Computed values

monoclinic ZrO2, As_{i} migration, path: the lowest for long-range travel within one plane, charge -1 by r²SCAN (remark: not checked against measurements) → migration barrier 1.78 eV, ΔVm (> 0 if the migration barrier rises under compression) 19.3 Å^3, strain derivative of the migration barrier for biaxial strain in the (001) plane (tensile positive) -30 meV/%, slope of the hopping barrier versus tensile strain for uniaxial loading along [100] -121 meV/%
adsorbed SiIOCH(CH2N(CH3)2)(CH3) on δ-Ni2Si(100) (Ni termination, lattice parameters b < a < c) by rev-vdW-DF2 → internal C-O bond length of the adsorbate 1.46 Å, internal O-Si bond length of the adsorbate 1.66 Å, internal Si-I bond length of the adsorbate 2.76 Å
Ge(100)-(2×1), with one H on each dimer atom, ordered monolayer of the alkene C10H20 (Ge-H* + R-CH=CH2 → Ge-CH2CH2R*, R = octyl), 3.13 molecules per nm², 1 per cell by r2SCAN+rVV10 on rev-vdW-DF2 geometries (remark: this kind of calculation missed its lab check; such changes were mostly too negative) → WF shift vs. uncoated substrate (flat-band vacuum-level step) -0.67 eV
vacancy-compensated Sc-doped Pca2₁ Hf0.5Zr0.5O2, Sc on 12.5% of cation sites and vacancies on 3.12% of O sites, (001) film at +2% biaxial strain, one quasi-random Hf14Zr14Sc4O62 cell, single domain, axis 1 the long one and 3 along the polarization as counted from fluorite by r2SCAN+rVV10 → frozen-ion piezoelectric constant e33 0.47 C m⁻², internal-strain contribution to the piezoelectric constant e33 -1.94 C m⁻², clamped-ion elastic stiffness C33 417 GPa
α-Ti, interstitial F atom, in the lowest form on its migration path by PBEsol (remark: this method missed its lab check) → algebraically smallest eigenvalue of Pij, the elastic dipole tensor (positive if the crystal expands) 4.2 eV, intermediate eigenvalue of the elastic dipole tensor (positive for lattice expansion) 4.2 eV, maximum eigenvalue of the elastic dipole tensor Pij (positive = expansive) 6.6 eV
hydrolysis of the Si–O bond in the SiO2 cluster model Si(OH)2F-OSi(OH)3 by H2O in aqueous solution, 3 further explicit waters, in pure water, an alternative to the lowest path found, associative path by r2SCAN-D4/SMD//B3LYP-D4 (remark: this method missed its lab check) → free energy of activation ΔG_act (25 °C, max. rise from reactants or any prior minimum) 50.3 kJ/mol
hcp Ru [P63/mmc] by RPBE (remark: not checked against measurements) → (ρ₀λ)_a, constant mean free path 5.26 ×10⁻¹⁶ Ω m², c-axis ρ₀λ figure of merit in the constant-mean-free-path approximation 3.88 ×10⁻¹⁶ Ω m², ρλ averaged over directions at constant λ 4.70 ×10⁻¹⁶ Ω m²
otherwise H-covered Si(001)-2×1, gain peak (mostly the symmetric Ge-H stretch of GeH3 bonded to Ge) in the infrared difference spectrum (after less before, reacting groups only, field normal to the surface, 20 cm-1 line width) of the step GeH4(g) → GeH3* + H* (at the two atoms of one dimer (bare Ge and bare Ge)), 2.4 nm² cell by r2SCAN+rVV10 (remark: the product may have lower forms) → harmonic vibrational frequency 2117 cm-1
non-crystalline In–Ga–Zn oxide with [In]:[Ga]:[Zn] = 2:3:1, Ga atom (bonded to 4 O; 3.72 Å from the defect) at interstitial H (charge -1; as H on metal; nearest metals Ga at 1.6 Å, Zn at 1.7 Å, Ga at 2.5 Å, Ga at 3.0 Å and In at 3.0 Å) by LAK on r2SCAN geometries (remark: such values missed their lab check; a learned potential made the glass; usually not the lowest form at this charge; includes a lasting rearrangement of the glass) → nuclear quadrupole coupling constant C_Q of ⁷¹Ga 17.0 MHz
calcium-doped tetragonal ZrO2 (space group P42/nmc) with Ca on 3.12% of its cation sites and compensating vacancies on 1.56% of its O sites, clamped to the polar phase's (001) plane at -2% biaxial strain, in its own lowest orientation, one quasi-random Zr31CaO63 cell by LDA (remark: the same calculation in r2SCAN+rVV10 missed its lab check) → relative energy with respect to the ferroelectric Pca2_1 film -17.6 meV per formula unit
gas-phase dissociative ionization e⁻ + NEt → CH3CHN + H⁺ + 2 e⁻, parent molecule: ethylnitrene by CCSD(T)//ωB97X-D3(BJ) (remark: not checked against measurements) → Eth (thermochemical, 0 K) 14.85 eV
CsCl-type RuAl(110) / 4 atomic planes of rock-salt TiN(001) / CsCl-type RuAl(110) junction, listed from the bottom up, matched at 7:10:7 surface cells, strained by up to 0.9%, each crystal's close-packed rows turned from the last one's by 9° then 9° by r²SCAN (remark: an idealized interface; a lower structure may exist) → net QTAIM charge per unit area of the lower RuAl -1.2 e/nm², areal Bader charge density of the TiN 2.8 e/nm², net Bader charge per area σ_Bader of the upper RuAl -1.5 e/nm²
an intermediate of the gas-phase ligand exchange ScCp3 + Al(CH3)3 → Sc(CH3)Cp2 + Al(CH3)2Cp, singlet, with both the old and the new bonds by ωB97M-V//ωB97X-D3(BJ) (remark: not checked against measurements) → enthalpy at 298 K with respect to the infinitely separated reactants -42.1 kJ/mol
restructured clean m-HfO2(001) after adsorption of 0.9 HBr molecules per nm², 1.05 nm² cell by r2SCAN+rVV10 (remark: from a provisional projection) → H-O ICOHP (avg.), added H attached to 1 O -9.25 eV, average covalent bond order ICOBI between H and O for newly added H bonded to 1 O 0.79
Li2AuIn [F-43m, No. 216], r2SCAN structure by r2SCAN+SOC + Boltzmann transport with a constant mean free path (remark: not checked against measurements) → transverse orbital magnetoresistance ratio averaged over three axes for field times mean free path of 100 T nm 0.34 %, transverse orbital magnetoresistance ratio averaged over three axes for field times mean free path of 1000 T nm 16 %, orbital LMR at B × MFP = 100 T nm (mean of three axes) 0.24 %, orbital LMR at B × MFP = 1000 T nm (mean of three axes) 9.2 %
wurtzite ZnO [P63mc, No. 186], vacant Zn site, charge -1, spin 1/2, about Cs symmetry, nucleus: Zn with 4 O at 1.94 to 2.00 Å, 2.0 Å from the atom with the most spin, mean of 2 alike by DD-PBE0 on HSE06 geometries → ⁶⁷Zn quadrupolar coupling constant CQ 17.0 MHz, net spin within the atom's Voronoi cell 0.005 electrons